First-principles data

Hf₄MnIr₃ (I4/mmm); r²SCAN; imaginary dielectric function ε2 (interband only) at 0.5 eV 72; imaginary dielectric function ε2 (interband only) at 0.75 eV 49; imaginary dielectric function ε2 (interband only) at 1 eV 29; imaginary dielectric function ε2 (interband only) at 1.25 eV 21; imaginary dielectric function ε2 (interband only) at 1.5 eV 16; imaginary dielectric function ε2 (interband only) at 2 eV 22
Laves phase KBi₂; r2SCAN+rVV10; imaginary dielectric function ε2 (interband only) at 0.5 eV 132; imaginary dielectric function ε2 (interband only) at 0.75 eV 53; imaginary dielectric function ε2 (interband only) at 1 eV 24; imaginary dielectric function ε2 (interband only) at 1.25 eV 10; imaginary dielectric function ε2 (interband only) at 1.5 eV 5.2; imaginary dielectric function ε2 (interband only) at 2 eV 2.3
AgCd2GaSe2S2 (Pm); r2SCAN+rVV10; imaginary dielectric function ε2 (interband only) at 0.5 eV 1.5; imaginary dielectric function ε2 (interband only) at 0.75 eV 1.5; imaginary dielectric function ε2 (interband only) at 1 eV 1.3; imaginary dielectric function ε2 (interband only) at 1.25 eV 1.3; imaginary dielectric function ε2 (interband only) at 1.5 eV 1.3; imaginary dielectric function ε2 (interband only) at 2 eV 1.6
ordered Mg₃In₀.₇₅Ga₀.₂₅ (P4/mmm); r²SCAN; imaginary dielectric function ε2 (interband only) at 0.5 eV 57; imaginary dielectric function ε2 (interband only) at 0.75 eV 27; imaginary dielectric function ε2 (interband only) at 1 eV 44; imaginary dielectric function ε2 (interband only) at 1.25 eV 63; imaginary dielectric function ε2 (interband only) at 1.5 eV 33; imaginary dielectric function ε2 (interband only) at 2 eV 15
YRh4Zn3 (P4/mmm); r²SCAN; imaginary dielectric function ε2 (interband only) at 3 eV 14; imaginary dielectric function ε2 (interband only) at 5 eV 7.0
PdAg6Au2 (C2/m); r²SCAN; imaginary dielectric function ε2 (interband only) at 3 eV 4.8; imaginary dielectric function ε2 (interband only) at 5 eV 3.7
MgAgAu₄ (C2/m); r²SCAN; imaginary dielectric function ε2 (interband only) at 0.5 eV 42; imaginary dielectric function ε2 (interband only) at 0.75 eV 25; imaginary dielectric function ε2 (interband only) at 1 eV 25; imaginary dielectric function ε2 (interband only) at 1.25 eV 19; imaginary dielectric function ε2 (interband only) at 1.5 eV 13; imaginary dielectric function ε2 (interband only) at 2 eV 6.0
Mo₂Ni (I4/mmm); r²SCAN; imaginary dielectric function ε2 (interband only) at 3 eV 31; imaginary dielectric function ε2 (interband only) at 5 eV 13
Ti10Al3Sb3 (P-62m); r²SCAN; imaginary dielectric function ε2 (interband only) at 3 eV 11; imaginary dielectric function ε2 (interband only) at 5 eV 8.6
Pd₇GeP₂ (I4/mmm); r²SCAN; imaginary dielectric function ε2 (interband only) at 0.5 eV 41; imaginary dielectric function ε2 (interband only) at 0.75 eV 30; imaginary dielectric function ε2 (interband only) at 1 eV 55; imaginary dielectric function ε2 (interband only) at 1.25 eV 36; imaginary dielectric function ε2 (interband only) at 1.5 eV 28; imaginary dielectric function ε2 (interband only) at 2 eV 19
Fe₃Co₄ (R-3m); r²SCAN; imaginary dielectric function ε2 (interband only) at 3 eV 20; imaginary dielectric function ε2 (interband only) at 5 eV 4.7
Mg₆Ga₅Sn (Cmmm); r²SCAN; imaginary dielectric function ε2 (interband only) at 0.5 eV 30; imaginary dielectric function ε2 (interband only) at 0.75 eV 14; imaginary dielectric function ε2 (interband only) at 1 eV 47; imaginary dielectric function ε2 (interband only) at 1.25 eV 19; imaginary dielectric function ε2 (interband only) at 1.5 eV 9.3; imaginary dielectric function ε2 (interband only) at 2 eV 16
FePt₂ (Cmcm); r²SCAN; imaginary dielectric function ε2 (interband only) at 0.5 eV 85; imaginary dielectric function ε2 (interband only) at 0.75 eV 49; imaginary dielectric function ε2 (interband only) at 1 eV 42; imaginary dielectric function ε2 (interband only) at 1.25 eV 39; imaginary dielectric function ε2 (interband only) at 1.5 eV 38; imaginary dielectric function ε2 (interband only) at 2 eV 32
CaCo₂SiB (I4mm); r²SCAN; imaginary dielectric function ε2 (interband only) at 3 eV 14; imaginary dielectric function ε2 (interband only) at 5 eV 7.2
TaPdSe₅ (Cmcm); r2SCAN+rVV10; imaginary dielectric function ε2 (interband only) at 3 eV 7.2; imaginary dielectric function ε2 (interband only) at 5 eV 8.1
Pt2Cu3Zn4 (C2/m); r²SCAN; imaginary dielectric function ε2 (interband only) at 3 eV 7.2; imaginary dielectric function ε2 (interband only) at 5 eV 6.8
TaMnFeIr (F-43m); r²SCAN; imaginary dielectric function ε2 (interband only) at 0.5 eV 57; imaginary dielectric function ε2 (interband only) at 0.75 eV 50; imaginary dielectric function ε2 (interband only) at 1 eV 26; imaginary dielectric function ε2 (interband only) at 1.25 eV 29; imaginary dielectric function ε2 (interband only) at 1.5 eV 29; imaginary dielectric function ε2 (interband only) at 2 eV 28
Ca₃PdPt₈ (R3m); r²SCAN; imaginary dielectric function ε2 (interband only) at 0.5 eV 81; imaginary dielectric function ε2 (interband only) at 0.75 eV 64; imaginary dielectric function ε2 (interband only) at 1 eV 51; imaginary dielectric function ε2 (interband only) at 1.25 eV 37; imaginary dielectric function ε2 (interband only) at 1.5 eV 32; imaginary dielectric function ε2 (interband only) at 2 eV 21
Sc₂Pt₄AlSi₃ (P-4m2); r²SCAN; imaginary dielectric function ε2 (interband only) at 0.5 eV 60; imaginary dielectric function ε2 (interband only) at 0.75 eV 26; imaginary dielectric function ε2 (interband only) at 1 eV 22; imaginary dielectric function ε2 (interband only) at 1.25 eV 18; imaginary dielectric function ε2 (interband only) at 1.5 eV 18; imaginary dielectric function ε2 (interband only) at 2 eV 14
SrIrIn₃ (Imma); r²SCAN; imaginary dielectric function ε2 (interband only) at 0.5 eV 31; imaginary dielectric function ε2 (interband only) at 0.75 eV 22; imaginary dielectric function ε2 (interband only) at 1 eV 21; imaginary dielectric function ε2 (interband only) at 1.25 eV 21; imaginary dielectric function ε2 (interband only) at 1.5 eV 19; imaginary dielectric function ε2 (interband only) at 2 eV 20
La₂Ni₆Al (P-3m1); r²SCAN; imaginary dielectric function ε2 (interband only) at 0.5 eV 39; imaginary dielectric function ε2 (interband only) at 0.75 eV 44; imaginary dielectric function ε2 (interband only) at 1 eV 42; imaginary dielectric function ε2 (interband only) at 1.25 eV 37; imaginary dielectric function ε2 (interband only) at 1.5 eV 32; imaginary dielectric function ε2 (interband only) at 2 eV 23
Ca₃MgAu₂ (Immm); r²SCAN; imaginary dielectric function ε2 (interband only) at 0.5 eV 68; imaginary dielectric function ε2 (interband only) at 0.75 eV 50; imaginary dielectric function ε2 (interband only) at 1 eV 43; imaginary dielectric function ε2 (interband only) at 1.25 eV 23; imaginary dielectric function ε2 (interband only) at 1.5 eV 15; imaginary dielectric function ε2 (interband only) at 2 eV 12
Hf₂Nb₂C₃ (C2/m); r²SCAN; imaginary dielectric function ε2 (interband only) at 0.5 eV 31; imaginary dielectric function ε2 (interband only) at 0.75 eV 32; imaginary dielectric function ε2 (interband only) at 1 eV 25; imaginary dielectric function ε2 (interband only) at 1.25 eV 23; imaginary dielectric function ε2 (interband only) at 1.5 eV 22; imaginary dielectric function ε2 (interband only) at 2 eV 16
V₂MoRh₉ (R3m); r²SCAN; imaginary dielectric function ε2 (interband only) at 0.5 eV 73; imaginary dielectric function ε2 (interband only) at 0.75 eV 63; imaginary dielectric function ε2 (interband only) at 1 eV 55; imaginary dielectric function ε2 (interband only) at 1.25 eV 59; imaginary dielectric function ε2 (interband only) at 1.5 eV 67; imaginary dielectric function ε2 (interband only) at 2 eV 64
TaPd₆Sn (P4/mmm); r²SCAN; imaginary dielectric function ε2 (interband only) at 3 eV 18; imaginary dielectric function ε2 (interband only) at 5 eV 7.1
Th₅GeSe₄ (Immm); r2SCAN+rVV10; imaginary dielectric function ε2 (interband only) at 3 eV 7.9; imaginary dielectric function ε2 (interband only) at 5 eV 4.6
D022 zirconium trialuminide (I4/mmm); r²SCAN; imaginary dielectric function ε2 (interband only) at 3 eV 24; imaginary dielectric function ε2 (interband only) at 5 eV 14
Nb₂MoIr (P4/mmm); r²SCAN; imaginary dielectric function ε2 (interband only) at 3 eV 22; imaginary dielectric function ε2 (interband only) at 5 eV 16
Ti₃Mo₃B₄ (Amm2); r²SCAN; imaginary dielectric function ε2 (interband only) at 0.5 eV 49; imaginary dielectric function ε2 (interband only) at 0.75 eV 26; imaginary dielectric function ε2 (interband only) at 1 eV 28; imaginary dielectric function ε2 (interband only) at 1.25 eV 32; imaginary dielectric function ε2 (interband only) at 1.5 eV 27; imaginary dielectric function ε2 (interband only) at 2 eV 28
LaYPd₂In₄ (Amm2); r²SCAN; imaginary dielectric function ε2 (interband only) at 3 eV 11; imaginary dielectric function ε2 (interband only) at 5 eV 7.8
Ti₄InSn (C2/m); r²SCAN; imaginary dielectric function ε2 (interband only) at 3 eV 17; imaginary dielectric function ε2 (interband only) at 5 eV 10
PdIn₃Sn (C2/m); r²SCAN; imaginary dielectric function ε2 (interband only) at 3 eV 9.5; imaginary dielectric function ε2 (interband only) at 5 eV 3.7